Computed values

At the DFT (r2SCAN) level, VGe2 in P6222 shows an a of 4.777 Å, a lattice constant c of 6.563 Å, a density ρ of 7.536 g cm⁻³, a mean nearest-neighbour (NN) spacing of 2.584 Å, a minimum first-shell distance around V of 2.588 Å and a longest V–neighbour distance in the first coordination sphere of 2.765 Å. Experiment gives it a = 4.806, c = 6.634 Å (C40 (CrSi2 type), metastable, synthesized at high pressure, X-ray powder diffraction).

According to DFT (PBEsol), VTe in Cmcm has an a of 4.196 Å, a unit-cell parameter b of 7.202 Å, a lattice constant c of 5.472 Å, a density ρ of 7.171 g cm⁻³ and a mean nearest-neighbour (NN) spacing of 2.754 Å.

At the DFT (r2SCAN) level, Ag₃Cd₃Mg₂ in P6̄m2 shows an a of 6.038 Å, a lattice constant c of 4.793 Å, a density ρ of 7.784 g cm⁻³, a mean nearest-neighbour (NN) spacing of 2.959 Å, a minimum first-shell distance around Mg of 2.951 Å and a longest Mg–neighbour distance in the first coordination sphere of 3.019 Å.

According to DFT (r2SCAN), UNi5 in F-43m (+4.5% biaxial strain in the (111) plane) has an a of 6.817 Å, a density ρ of 11.20 g cm⁻³, a mean nearest-neighbour (NN) spacing of 2.467 Å, a minimum first-shell distance around U of 2.734 Å, a longest U–neighbour distance in the first coordination sphere of 3.021 Å and a strain along the (111) plane normal of -3.817 %. Experimentally, unstrained UNi5 (PdBe5 type, F-43m) has a = 6.783 Å. Experimentally, unstrained UNi5 (face-centered cubic, F-43m) has a density of 11.31 g/cm³.

At the DFT (PBEsol) level, F₆MoV in I4/mmm shows an a of 5.608 Å, a lattice constant c of 7.929 Å, a density ρ of 3.475 g cm⁻³ and a mean nearest-neighbour (NN) spacing of 1.972 Å.

According to DFT (r2SCAN), ordered Zr₀.₅Ti₃.₅AuAg in I4mm (+2.25% biaxial strain in the (001) plane) has an a of 4.368 Å, a lattice constant c of 22.39 Å, a density ρ of 8.052 g cm⁻³, a mean nearest-neighbour (NN) spacing of 2.837 Å, a minimum first-shell distance around Zr of 2.936 Å and a longest Zr–neighbour distance in the first coordination sphere of 3.090 Å.

At the DFT (r2SCAN) level, ordered Si₀.₅Ge₀.₃Sn₀.₂ in Cm (-1.5% uniaxial strain along [001]) shows an a of 13.40 Å, a unit-cell parameter b of 4.049 Å, a lattice constant c of 9.753 Å, a density ρ of 4.274 g cm⁻³, a mean nearest-neighbour (NN) spacing of 2.414 Å and a minimum first-shell distance around Sn of 2.578 Å.

At the hybrid DFT (HSE06) level, FePdSb₂Ti₂ in I4̄2d (at 2.5 GPa) shows an a of 5.975 Å, a lattice constant c of 11.79 Å, a density ρ of 7.916 g cm⁻³ and a mean nearest-neighbour (NN) spacing of 2.537 Å.